compound & system & method & remark & result \\
\hline
dissociation of adsorbed CF$_{2}$C(O)CHC(CF$_{3}$)O into adsorbed CF$_{3}$C(O)CHC(CF)O and F on Ru(0001) & - & harmonic transition-state theory on RPBE//rev-vdW-DF2 & - & 200 °C forward rate constant, log10(k/s⁻¹) 7.1; 300 °C forward rate constant, log10(k/s⁻¹) 8.1; 400 °C forward rate constant, log10(k/s⁻¹) 8.8; log10 of the reverse rate coefficient in s⁻¹ per surface site at 300 °C, for unit coverages of the reacting species 5.4 \\
the reaction Mo((CH3)3CN)2(N(CH3)2)2* → Mo(CH3C(CH2)(CH3)N)((CH3)3CN)(N(CH3)2)2* + H* on Mo(110) precovered with 24.0 B per nm² & 1.75 nm² cell & harmonic transition-state theory on r2SCAN+rVV10//rev-vdW-DF2 & the same calculation in rev-vdW-DF2 missed its lab check on clean surfaces' barriers; the search may have missed a lower arrangement of the layer; may be too fast, as any rise to the separated fragments isn't counted & 200 °C forward rate constant, log10(k/s⁻¹) -3.9; 300 °C forward rate constant, log10(k/s⁻¹) -1.1; 400 °C forward rate constant, log10(k/s⁻¹) 0.9; log10 of the reactive sticking coefficient at 300 °C 0.0 \\